Calculated properties

## a single Al adatom on Cu(111) under 3% of biaxial compression
transition-state theory on PBEsol with r2SCAN+rVV10's prefactor results
remark: not checked against measurements; only a scale, as the barrier is under 3 kT
single-path hopping rate in the most favourable direction at 25 °C: 5e+11 s⁻¹
single-path hopping rate in the most favourable direction at 100 °C: 6.9e+11 s⁻¹
single-path hopping rate in the most favourable direction at 250 °C: 1e+12 s⁻¹
single-path hopping rate in the most favourable direction at 400 °C: 1.2e+12 s⁻¹

## Cr adatom on Nb(110)
transition-state theory on PBEsol with r2SCAN+rVV10's prefactor results
remark: the same calculation in r2SCAN+rVV10 missed its lab check on barriers
single-path hopping rate in the most favourable direction at 25 °C: 5.1e+07 s⁻¹
single-path hopping rate in the most favourable direction at 100 °C: 4.1e+08 s⁻¹
single-path hopping rate in the most favourable direction at 250 °C: 4.5e+09 s⁻¹
single-path hopping rate in the most favourable direction at 400 °C: 1.7e+10 s⁻¹

## single Co atom adsorbed on a pseudomorphic Ir bilayer on Rh(111)
transition-state theory on PBEsol results
remark: not checked against measurements; the added element's arrangement is assumed
single-path hopping rate in the most favourable direction at 25 °C: 1.2e+08 s⁻¹
single-path hopping rate in the most favourable direction at 100 °C: 9.1e+08 s⁻¹
single-path hopping rate in the most favourable direction at 250 °C: 9.4e+09 s⁻¹
single-path hopping rate in the most favourable direction at 400 °C: 3.5e+10 s⁻¹

## Bi adatom on Ta(100)
transition-state theory on r2SCAN+rVV10 results
remark: this method missed its lab check on barriers
single-path hopping rate in the most favourable direction at 25 °C: 4.6e-18 s⁻¹
single-path hopping rate in the most favourable direction at 100 °C: 4.6e-12 s⁻¹
single-path hopping rate in the most favourable direction at 250 °C: 3.2e-05 s⁻¹
single-path hopping rate in the most favourable direction at 400 °C: 0.20 s⁻¹

## adsorbed Ta monomer on compressively strained Ru(0001) (3%, biaxial)
transition-state theory on RPBE with r2SCAN+rVV10's prefactor results
remark: not checked against measurements
single-path hopping rate in the most favourable direction at 25 °C: 16000 s⁻¹
single-path hopping rate in the most favourable direction at 100 °C: 680000 s⁻¹
single-path hopping rate in the most favourable direction at 250 °C: 4.9e+07 s⁻¹
single-path hopping rate in the most favourable direction at 400 °C: 5.3e+08 s⁻¹

## a single Ir adatom on diamond(111), with one H on each top C atom
transition-state theory on r2SCAN+rVV10 results
remark: this method missed its lab check on barriers; it has partly or wholly broken a bond of the surface; the prefactor is assumed, and may be tenfold off
single-path hopping rate in the most favourable direction at 25 °C: 5.2e-10 s⁻¹
single-path hopping rate in the most favourable direction at 100 °C: 1.8e-05 s⁻¹
single-path hopping rate in the most favourable direction at 250 °C: 2.9 s⁻¹
single-path hopping rate in the most favourable direction at 400 °C: 2300 s⁻¹

## lone In adatom on Cl/Si(111) with every first-layer Si atom bearing one Cl
transition-state theory on r2SCAN+rVV10 results
remark: this method missed its lab check on barriers; may depend on the cell and k-mesh
single-path hopping rate in the most favourable direction at 25 °C: 1e+10 s⁻¹
single-path hopping rate in the most favourable direction at 100 °C: 2.7e+10 s⁻¹

## Bi_1 on monolayer MoTe2
transition-state theory on rev-vdW-DF2 with r2SCAN+rVV10's prefactor results
remark: the same calculation in r2SCAN+rVV10 missed its lab check on barriers; a closer site of lower spin may have been missed; only a scale, as the barrier is under 3 kT
single-path hopping rate in the most favourable direction at 25 °C: 4.5e+10 s⁻¹
single-path hopping rate in the most favourable direction at 100 °C: 7.6e+10 s⁻¹
single-path hopping rate in the most favourable direction at 250 °C: 1.4e+11 s⁻¹
single-path hopping rate in the most favourable direction at 400 °C: 2e+11 s⁻¹